Simulation summary

At the PBE0-D3(BJ) level, the gas-phase reaction AlCl2Br → AlCl2 + Br shows a r(Al-Br), leaving ligand, reactant geometry of 2.220 Å, a Wiberg-Mayer bond order to the leaving group (total) of 1.04, a relaxed bond force constant k_relaxed for the bond that dissociates of 234 N/m, a Q_Bader(L), L = leaving ligand, reactant geometry of -0.77 e and an electronic bond dissociation energy without fragment relaxation of 420 kJ mol⁻¹.